Computed values

Formula & Space group & Method & Remark & CsK$_{2}$I$_{3}$–CsNa$_{2}$I$_{3}$ mixing energy (P$\bar{3}$m1 endmembers as reference) [meV/atom] \\
\hline
CsKNaI$_{3}$ & C2/m & HSE06 & doubtful: it includes the strain energy of another functional's geometry & 10.03 \\
Cs2KNa3I6 & Cm & SOGGA & doubtful: it includes the strain energy of another functional's geometry & 5.450 \\
Cs$_{2}$K$_{3}$NaI$_{6}$ & Cm & HSE06 & doubtful: it includes the strain energy of another functional's geometry & 5.431 \\